| Crystal | Space group | Case | Theory | Remark | Result |
|---|---|---|---|---|---|
| Pd₂Cu₃ | C2/m | Oᵢ⁰ center, 30-atom simulation cell | DFT-PBEsol | - | mean density of states in a window of roughly ±0.4 eV centred on EF 0.496 states/eV per atom |
| ZrCo3B2 | R-3m | Y substituting for Zr (site 1 of 2), 1 in 6 | OFR2 | - | mean density of states in a window of roughly ±0.4 eV centred on EF 0.585 states/eV per atom |
| Yb₂CoNi₃Si₄ | C222 | - | r2SCAN+SOC | 4f moments left out | mean density of states in a window of roughly ±0.4 eV centred on EF 0.523 states/eV per atom; largest local magnetic moment (spin contribution) 0.820 μ_B; maximum absolute m_orb over all atomic sites 0.031 μ_B |
| Ta₃NbC₂N₂ | P6̄m2 | V(Nb)⁰ center, 32-atom simulation cell | r2SCAN+SOC | - | mean density of states in a window of roughly ±0.4 eV centred on EF 0.397 states/eV per atom |
| HfTiSi₄ | F222 | V(Hf)⁰ center, 36-atom simulation cell | DFT-PBEsol | - | mean density of states in a window of roughly ±0.4 eV centred on EF 0.407 states/eV per atom |
| HfZrCTe | P-3m1 | - | LAK | - | mean density of states in a window of roughly ±0.4 eV centred on EF 0.242 states/eV per atom |
| Nb₂MoZn | P4/mmm | Cu(Zn) center, 10% Cu substitution | hybrid DFT (HSE06) | - | mean density of states in a window of roughly ±0.4 eV centred on EF 0.408 states/eV per atom |
| ZrNb₄VN₆ | R3 | Vac(N)⁰ center (site 1 of 2), 48-atom simulation cell | r2SCAN+SOC | - | mean density of states in a window of roughly ±0.4 eV centred on EF 0.340 states/eV per atom |
| fluorite-type PtSn₂ | Fm3̄m | Lu(Pt) center, site fraction 1/8 | vdW-DF-cx | - | mean density of states in a window of roughly ±0.4 eV centred on EF 0.388 states/eV per atom |
| Ti₃Sn | I4/mmm | - | DFT-PBEsol | - | mean density of states in a window of roughly ±0.4 eV centred on EF 1.262 states/eV per atom |
| Pd₂In₃ | P3̄m1 | Sn(Pd) center, 16.7% Sn substitution | DFT (LDA) | - | mean density of states in a window of roughly ±0.4 eV centred on EF 0.353 states/eV per atom |
| B20 nickel monosilicide | P2₁3 | Au(Si) center, site fraction 1/16 | DFT-PBEsol | - | mean density of states in a window of roughly ±0.4 eV centred on EF 0.337 states/eV per atom |